DFT-r2SCAN run on an O vacancy near the interface of amorphous HfO2 on amorphous In2O3, 5.0 Å into the amorphous In2O3 from interface 1, at a site bonded to 4 In (remark: one site in one model; one charge is only metastable; the defect moves or rebonds away from this site; not converged with the cell's size; a lower structure may be missing; the same calculation in HSE06 missed its lab check) finished: thermodynamic charge-state transition energy (+2/0) measured from the valence band top of amorphous In2O3 = 2.21 eV